Calculated properties

At the PBEsol level, Nb4Pd [C2/m] shows a mean atomic volume of 16.8 A^3/atom.
According to PBEsol, orthorhombic CoIn2Y [No. 63] has a formation energy from the elements of -0.35 eV per atom.
At the PET-OMat-S (machine-learned potential) level, cubic CoSiTa [No. 216] shows a vL (polycrystal) of 5.678 km/s, a polycrystalline transverse sound velocity of 3.119 km/s and a θD from the mean sound velocity of 421.1 K.
According to PET-MAD-S 1.6 (machine-learned potential), monoclinic Al2GaInN3Sb [No. 6] has a lowest zone-center optical phonon frequency (negative if imaginary) of -29.62 cm⁻¹.